nickel germanide (NiGe) [P63/mmc], cell parameters taken from NiSn by MS2 => density of states within about 0.2 eV of the Fermi energy 0.560 states/eV per atom, mean Fermi velocity ⟨v_F⟩ 6.599 10⁵ m/s, maximum spin magnetic moment on a single atom 0.000 Bohr magnetons
W3Ru [Fm-3m], on the lattice of Nb3Ru by r²SCAN+rVV10 => density of states within about 0.2 eV of the Fermi energy 1.116 states/eV per atom, mean Fermi velocity ⟨v_F⟩ 3.889 10⁵ m/s